First-principles data

| compound | symmetry | case | theory | remark | result |
|---|---|---|---|---|---|
| Ca2CuZn4Si3 | C222 | - | PBEsol | - | density of states within about 0.4 eV of the Fermi level 0.267 states/eV per atom |
| L12 NbRu3 | Pm-3m | - | WC | - | density of states within about 0.4 eV of the Fermi level 1.122 states/eV per atom |
| TaSe2 | P-6m2 | niobium substituting for tantalum (Nb_Ta) (site 1 of 3), on 1 of 12 sublattice sites | r2SCAN | - | density of states within about 0.4 eV of the Fermi level 0.645 states/eV per atom |
| AlB2-type YSi2 | - | - | rMS-RPBEl | - | density of states within about 0.4 eV of the Fermi level 0.514 states/eV per atom |
| Ti2W2N3 | I4/mmm | carbon substituting for nitrogen (C_N) (next to 4 Ti and 2 W), on 1 of 15 sublattice sites | r2SCAN+SOC | - | density of states within about 0.4 eV of the Fermi level 0.353 states/eV per atom |
| La3Ru2Zn9 | C2/m | neutral ruthenium-on-lanthanum antisite defect (Ru_La) (17-fold site), 28-site supercell | HISS | - | density of states within about 0.4 eV of the Fermi level 0.417 states/eV per atom |
| MoPt3Ni3 | P6_3/m | - | optPBE-vdW | - | density of states within about 0.4 eV of the Fermi level 0.997 states/eV per atom |
| HfNiAl5 | P4/mmm | neutral Ni vacancy, 28-atom cell | HSE06 | - | density of states within about 0.4 eV of the Fermi level 0.298 states/eV per atom |
| AgCu4F8 | C2/m | neutral Cu vacancy (site 2 of 2), 26-atom cell | r2SCAN | doubtful: the average over energy may be far from the value at the Fermi level itself, and can even change the other way | density of states within about 0.4 eV of the Fermi level 0.332 states/eV per atom; spin polarisation near the Fermi level -48.63 % |
| IrPt7 | Fm-3m | - | r2SCAN | - | density of states within about 0.4 eV of the Fermi level 1.445 states/eV per atom |
| NbO-type MoN | - | - | r2SCAN | - | density of states within about 0.4 eV of the Fermi level 0.335 states/eV per atom |
| NbRh2Pt | P4/mmm | V substituting for Nb, 1 in 8 | HSE06 | - | density of states within about 0.4 eV of the Fermi level 0.481 states/eV per atom |
| Ba2Au3Zn4Sn | C222 | neutral Sn-on-Au antisite (4-fold site), 30-atom cell | HSE06 | - | density of states within about 0.4 eV of the Fermi level 0.388 states/eV per atom |
| Ta2ZnBr6 | C2/m | - | LDA | doubtful: the average over energy may be far from the value at the Fermi level itself, and can even change the other way | density of states within about 0.4 eV of the Fermi level 0.409 states/eV per atom |
| Mg3Y4Ir | P4/mmm | - | PBEsol | - | density of states within about 0.4 eV of the Fermi level 0.832 states/eV per atom |
| La2Ir4RhGe3 | P-4m2 | neutral lanthanum-on-iridium antisite defect (La_Ir) (site 3 of 3), 30-site supercell | r2SCAN | - | density of states within about 0.4 eV of the Fermi level 0.537 states/eV per atom |